1. Ba2Pt (space group Pa-3): r²SCAN volumetric mass density 6.53 g cm⁻³, ΔE vs. competing phases 58 meV per atom, E_coh per atom 3.92 eV/atom, DOS at the Fermi level 0.41 per eV per atom
2. Hg2WO4 (space group P2/c): r²SCAN+rVV10 net spin moment 0.00 μB per atom
3. Li3BrF2 (space group I4/mmm): r²SCAN volumetric mass density 3.13 g cm⁻³, ΔE vs. competing phases 47 meV per atom, E_coh per atom 3.95 eV/atom
4. Cu3TeI (space group Pmm2): r²SCAN+rVV10 volumetric mass density 6.56 g cm⁻³, ΔE vs. competing phases 191 meV per atom, E_coh per atom 3.20 eV/atom
5. URu3C (space group Pm-3m): GGA-PBEsol net spin moment 0.20 μB per atom
6. LuBi2O4I (space group P4/mmm): r²SCAN relative coherence contribution to the lattice thermal conductivity at 300 K (r2SCAN) 5 %, ratio of maximum to minimum directional lattice thermal conductivity at 300 K from the Boltzmann transport equation with the r2SCAN functional 5.17, minimum principal component of κph(300 K) from the BTE at the r²SCAN level 1.27 W m-1 K-1, average frequency-normalised phonon broadening at 300 K at the r2SCAN level 3.5 %, largest principal value of the r2SCAN BTE lattice thermal conductivity tensor at 300 K 6.56 W m-1 K-1, Λ50 at 300 K (phonon BTE, r2SCAN) 15.3 nm
7. ZrGeTe (space group P4/nmm): r²SCAN+rVV10 volumetric mass density 7.13 g cm⁻³, ΔE vs. competing phases -57 meV per atom, E_coh per atom 5.08 eV/atom, DOS at the Fermi level 0.14 per eV per atom [lab value: density = 7.51 g/cm³ (tetragonal, directly measured, not X-ray)]
8. SrCaLaN2 (space group P3m1): r²SCAN mean atomic volume 23.6 Å³/atom